At the DFT-PBEsol level, ordered Hf1.5Zr1.5PAs (Cm) shows a volume of 19 Å3/atom. At the DFT (r2SCAN) level, Hf substituting for In (HfIn) (6-fold site) in In3Se4 (R-3m) (1 in 12) shows an electronic DOS in a window of about ±0.4 eV centered on the Fermi energy of 0.321 states/eV per atom.